We ran r²SCAN ΔSCF on r²SCAN+rVV10 geometries on a surface Ni atom (bonded to 4 Si, and to S of the adsorbate; 0.2 Å above the adsorbate-free surface's top heavy atom; one of 2 alike) beside intact adsorbed H2S on clean NiSi(010) slab (Miller indices referred to the Pnma cell with b shortest) (coverage 0.89 per nm²) (remark: its lab check passed, but had no case like this; the thin slab distorts; the surface is metastable, as it has a lower form; at best metastable, as a reacted form is lower; a bond of the surface opens) and found that its Ni 2p3/2 binding energy shift relative to the substrate peak is -0.78 eV, its Ni 2p3/2 XPS shift due to initial-state effects, measured from the substrate's own peak is -0.76 eV and its final-state component of the Ni 2p3/2 CLS (referenced to the substrate line) is -0.02 eV.